Computed values

HSE06 without spin-orbit coupling, at 300 K gives monoclinic ordered MgBe<sub>3</sub>Te<sub>1.5</sub>Se<sub>2.5</sub> [#6] (carriers: holes) a HSE06 hole DOS effective mass without spin-orbit coupling of 0.93 mₑ.
HSE06 without spin-orbit coupling, at 300 K predicts that monoclinic IrSiS [#14] (carriers: holes) has a HSE06 hole DOS effective mass without spin-orbit coupling of 1.00 mₑ.